DFT results

amorphous InGaZnO₄ with a low mass density of 4.75 g cm⁻³, In atom (bonded to 5 O; 3.93 Å from the defect) at interstitial H (charge -1; as H on metal; nearest metals Ga at 1.6 Å, In at 2.9 Å, Zn at 2.9 Å, In at 3.1 Å and Zn at 3.1 Å) / LAK on r²SCAN geometries (remark: such values missed their lab check, which had only other elements; a learned potential made the glass; the structure isn't a minimum in HSE06; usually not the lowest form at this charge; includes a lasting rearrangement of the glass) / quadrupole coupling constant C_Q of ¹¹⁵In: -163 MHz